Simulation summary

| crystal | symmetry | method | energy of mixing from Zn4Se3Te and Zn4S3Te in the I-42m structure [meV/atom] |
|---|---|---|---|
| tetragonal ordered ZnSe0.25S0.5Te0.25 | No. 82 | hybrid DFT (HSE06) | -1.128 |